| compound | symmetry | functional | magnetic moment [μB per atom] |
|---|---|---|---|
| Co-Rh-Pt compound Co2Rh2Pt | C2/m, #12 | r²SCAN | 1.2 |
| Hf2ZrCo2Pd2As4 | Pm, #6 | r²SCAN | 0.0 |
| LiCaRuF6 | P-31c | r²SCAN | 0.1 |
| calcium yttrium titanium oxide CaYTi2O6 | Pc, #7 | r2SCAN+U | 0.1 |
| V2CoNiIr2Al2 | P-4m2, #115 | r²SCAN | 0.5 |
| NiSbO2Cl | P21/m, #11 | r2SCAN+U+rVV10 | 0.0 |
| rubidium uranium tantalum oxide Rb2UTaO6 | Fm-3m, #225 | r2SCAN+U | 0.0 |
| V-Rh-Au compound V6RhAu | Pm-3, #200 | r²SCAN | 0.0 |
| cerium palladium antimonide Ce3Pd6Sb5 | Pmmn, #59 | r²SCAN | 0.0 |
| barium manganese thorium sulfide Ba3MnThS6 | R-3c, #167 | r2SCAN+rVV10 | 0.0 |
| calcium thorium uranium nitride Ca3Th2UN6 | C2/m, #12 | r²SCAN | 0.0 |
| uranium palladium germanide UPd2Ge2 | I4/mmm, #139 | r²SCAN | 0.0 |
| Ti-V compound TiV3 | P4/nmm, #129 | r²SCAN | 0.0 |
| cesium beryllium vanadium sulfide Cs2BeVS4 | Fddd, #70 | r2SCAN+rVV10 | 0.1 |
| BaFe2OS2 | Pmmn, #59 | r²SCAN | 0.0 |
| C6H6CeNO8S | P-1, #2 | r2SCAN+rVV10 | 0.0 |
| AuIr5S8 | F-43m | r²SCAN | 0.1 |
| barium lanthanum nickel telluride BaLaNiTe3 | Cmcm, #63 | r2SCAN+rVV10 | 0.0 |
| Cs2MnP4O12 | P21/c, #14 | r2SCAN+U | 0.0 |
| bismuth americium sulfide Bi3AmS6 | P21/m, #11 | r2SCAN+rVV10 | 0.6 |
| Ba2AlSi | P21/m | r²SCAN | 0.2 |
| Mg2Co3Sn | R-3m | r²SCAN | 0.8 |
| La-Mg-Fe compound La12MgFe6 | Im-3, #204 | r²SCAN | 0.0 |
| lanthanum magnesium nitride La2MgN | R3m, #160 | r2SCAN+rVV10 | 0.2 |
| calcium iron gallium carbide CaFe2Ga2C | P4/mmm, #123 | r²SCAN | 0.0 |
| barium lanthanum chromium oxide BaLa2CrO5 | Immm, #71 | r2SCAN+U | 0.0 |
| C10H12CuN6S2 | P21/c, #14 | r2SCAN+rVV10 | 0.0 |
| Zr-Fe-Pt compound ZrFe4Pt | F-43m, #216 | r²SCAN | 1.6 |
| Y5GeSi2 | I4/mcm, #140 | r²SCAN | 0.1 |
| scandium chromium carbide Sc3CrC4 | Immm, #71 | r²SCAN | 0.0 |
| potassium thorium neptunium oxide K2ThNpO6 | Fm-3m, #225 | r²SCAN | 0.0 |
| Ba3NiSb2O9 | P-3m1, #164 | r2SCAN+U | 0.0 |